Simulation summary

With r2SCAN, we obtain for LaYPd<sub>2</sub>Si<sub>6</sub> (P4mm) (element: Pd) an average screening-induced shift of the palladium 3d5/2 level of 0.74 eV.